First-principles data

Q: What does GFN1-xTB (tight binding) give for AsGa2P (R-3m)?
A: The V/N is 19.0 A^3/atom.